GaAs1−xPx (x = 0.0625)/GaAs1−xPx (x = 0.1875) heterojunction grown on In0.3125Al0.6875P(001); HSE06 + SOC; conduction-band edge of GaAs0.8125P0.1875 above that of GaAs0.9375P0.0625: 0.065 eV; valence-band edge of GaAs0.9375P0.0625 above that of GaAs0.8125P0.1875: 0.080 eV; computed energy gap of GaAs0.9375P0.0625: 1.425 eV; computed energy gap of GaAs0.8125P0.1875: 1.571 eV
F-43m GaP(110) on R-3m RbNdSe2(10-14); r2SCAN+rVV10 with HSE06 band edges (remark: 4f levels left out); valence-band edge of GaP above that of RbNdSe2: 0.29 eV; conduction-band edge of GaP above that of RbNdSe2: -0.01 eV
Cm ScAl3N4(010) on Fm-3m Ag(111); r2SCAN+rVV10 (remark: this method missed its lab check); static ε_zz of the film (z along the normal): 9.17
YRh2 in contact with ZnO(10-10); r2SCAN; interfacial energy σ: -1.79 J/m2
Na(110) on a HfSi2(101) substrate; r2SCAN+rVV10; vertical distance across the interface: 1.92 angstrom
hexagonal MoSe2(0001) covered by cubic PrB6(111); r2SCAN+rVV10 with HSE06 band edges (remark: this method failed a lab check: a barrier's change between two metals on one substrate; 4f levels left out); barrier height Φ_Bn: 0.28 eV; barrier height Φ_Bp: 1.12 eV
orthorhombic Zn2SnO4(100) [spinel (110)] with an orthorhombic InOF(101) overlayer; r2SCAN+rVV10 with HSE06 band edges; valence-band edge of InOF above that of Zn2SnO4: -0.54 eV; conduction-band edge of InOF above that of Zn2SnO4: -0.21 eV
film of monoclinic MgWO4(010) on hexagonal BaNiO3(11-20); r2SCAN+rVV10; W_sep: 1.15 J/m2; minimum interfacial distance: 2.10 angstrom; interface dipole: 0.75 eV
Ir(001) on a CaZrO3(001) substrate; r2SCAN+rVV10; vertical distance across the interface: 2.02 angstrom
film of rhombohedral BaTiO3(11-20) on tetragonal InGaSb2(100) [zincblende (110)]; r2SCAN+rVV10; W_sep: 0.57 J/m2; minimum interfacial distance: 1.86 angstrom; interface dipole: -0.17 eV
film of monoclinic TaTe2(20-1) on rhombohedral ScCl3(0001); r2SCAN+rVV10; minimum interfacial distance: 3.81 angstrom; interface dipole: 0.10 eV
orthorhombic FeP2(001) covered by tetragonal TaO2(100); r2SCAN+rVV10 with HSE06 band edges (remark: this method failed a lab check: a barrier's change between two metals on one substrate); barrier height Φ_Bn: 1.03 eV; barrier height Φ_Bp: 0.58 eV
W(110) on an YVO4(100) substrate; r2SCAN+rVV10 (remark: the interface didn't stay intact; this method failed a lab check: a work of adhesion's change between two substrates); W_sep: 1.48 J/m2; work of adhesion (limited to the metal's work of cohesion): 1.48 J/m2; wetting angle θ: 128 degrees
Pm-3m LaMg(111) on I-42m Zr3GeO8(101); r2SCAN+rVV10; minimum interfacial distance: 2.14 angstrom; interface dipole: 0.13 eV
Pb(001) on Ti-ended PbTiO3(100) (tetragonal perovskite structure); r2SCAN+rVV10 with HSE06 band edges; barrier height Φ_Bn: 1.00 eV
Fm-3m InTe(111) on R-3m RbNdSe2(0001); r2SCAN+rVV10; minimum interfacial distance: 3.78 angstrom; interface dipole: 2.87 eV